First-principles data

| Formula | Symmetry | System | Method | Remark | Result | observed |
|---|---|---|---|---|---|---|
| Zn4STe3 | I-42m | - | r2SCAN meta-GGA | - | one-third of the trace of the high-frequency dielectric tensor 7.354; directionally averaged long-wavelength refractive index 2.712 | - |
| orthorhombic Bi2O2S | #58 | at 12 GPa | r2SCAN meta-GGA | - | one-third of the trace of the high-frequency dielectric tensor 9.795; directionally averaged long-wavelength refractive index 3.130 | - |
| orthorhombic LiTlCl2 | #63 | -3% biaxial strain in the (010) plane | SOGGA | - | one-third of the trace of the high-frequency dielectric tensor 3.819; directionally averaged long-wavelength refractive index 1.954 | - |
| monoclinic CsHTe3 | #4 | - | DFT (PBEsol) | doubtful | one-third of the trace of the high-frequency dielectric tensor 8.246; directionally averaged long-wavelength refractive index 2.872 | - |
| KNaZrCl6 | I-4 | - | r2SCAN meta-GGA | - | one-third of the trace of the high-frequency dielectric tensor 2.848; directionally averaged long-wavelength refractive index 1.688; birefringence (ne − no) -0.004 | - |
| rhombohedral ordered KTa0.5Nb0.5O3 | #146 | - | r2SCAN meta-GGA | - | one-third of the trace of the high-frequency dielectric tensor 3.474; directionally averaged long-wavelength refractive index 1.864; birefringence (ne − no) -0.287 | KTa0.5Nb0.5O3 (alloy): refractive index 2.275 (film, at 488 nm) |
| Pb6SiO8 | F-43m | - | r2SCAN meta-GGA | - | one-third of the trace of the high-frequency dielectric tensor 4.701; directionally averaged long-wavelength refractive index 2.168; birefringence (ne − no) 0.000 | - |
| triclinic NaBaAgSnTe3S | #1 | - | r2SCAN meta-GGA | doubtful | one-third of the trace of the high-frequency dielectric tensor 6.760; directionally averaged long-wavelength refractive index 2.600 | - |